| Formula | Space group | Functional | Electronic DOS in a window of about ±0.2 eV centered on the Fermi energy [states/eV per atom] |
|---|---|---|---|
| Ti2Ta4Nb | P-1 | HSE06 | 1.010 |